DFT results

compound, symmetry, case, theory, remark, result
AlInN3Sc, #15, "C2-ordered, unlike-pair fraction 71%", vdW-DF-C09, doubtful, hole effective mass (harmonic mean over directions) 0.599 m_0
GaAlBN3, P3m1, at 3 GPa, GGA-PBE, -, hole effective mass (harmonic mean over directions) 0.675 m_0
ZrGeO4 (zirconium germanate), #65, -, TASK, -, hole effective mass (harmonic mean over directions) 1.901 m_0
HSi, #164, "biaxial ε∥ = -2%, (0001) plane", r²SCAN, doubtful, hole effective mass (harmonic mean over directions) 0.277 m_0
AuNaO8Re2, #82, external pressure of 4.5 GPa, GGA-PBE, doubtful, hole effective mass (harmonic mean over directions) 3.751 m_0
ordered CdSn0.5Si0.5O3, #146, "biaxial ε∥ = -1.2%, (10-10) plane", AM05, doubtful, hole effective mass (harmonic mean over directions) 2.250 m_0
PtS2Se2Zr, -, nanosheet, GGA-PBEsol, -, hole effective mass (harmonic mean over directions) 0.751 m_0
LuNaSSe, #109, +1.5% axial strain in the [110] direction, PBE+D3, -, "hole effective mass (harmonic mean over directions) 0.421 m_0; energy difference ΔE with respect to the unstrained lattice 1.671 meV atom⁻¹; uniaxial stress (+ tensile, − compressive) 1.511 GPa"